Calculated properties

| crystal | system | theory | remark | Si 2p3/2 BE (vs. E_vac of the adsorbate-free surface, one-point calibration to experiment) [eV] | Si 2p3/2 binding energy shift relative to the substrate peak [eV] |
|---|---|---|---|---|---|
| F/Si(100)-(2×1) (1 ML, one F per dimer atom) | surface Si atom (bonded to 3 Si, and to N of the adsorbate; 1.4 Å below the adsorbate-free surface's top heavy atom; one of 2 alike) beside reacted Zr(NMe2)4 (split into C4H12F2N2Zr (with F2 from the slab, with no bond to the surface) and 2 × C2H6N (on Si)), coverage 0.85 per nm² | PBEsol ΔSCF on r²SCAN+rVV10 geometries | its lab check passed, but had no case like this; other products may be lower | 106.12 | 0.49 |
| (100) surface of Si0.5Ge0.5 with each dimer capped by OH at silicon and H at germanium, the groups alternating sides along the row | surface Si atom (bonded to 3 Ge, and to F of the adsorbate; 2.7 Å below the adsorbate-free surface's top heavy atom) beside reacted ClF3 (split into Cl (on Si) and 3 × F (on Si)), coverage 0.82 per nm² | HSE06 ΔSCF on r²SCAN+rVV10 geometries | one random arrangement of the alloy; other products may be lower | 104.82 | 1.08 |
| bare β-Si3N4(0001) | Si atom (in Cl2HSi; bonded to H and 2 Cl, and to N of the surface) of reacted SiHCl3 (split into Cl2HSi (on N and Si) and Cl (on Si)), coverage 0.67 per nm² | PBEsol ΔSCF on r²SCAN+rVV10 geometries | its lab check passed, but had no case like this; the surface is metastable, as it has a lower form; other products may be lower | 108.23 | 1.50 |